Calculations on CsRbAu2 (P4/mmm) with DFT-r2SCAN yield a CBM effective mass of 0.26 mₑ.

Calculations on O6PbSnTi2 (I4mm) with DFT-r2SCAN (remark: doubtful) yield a CBM effective mass of 1.05 mₑ.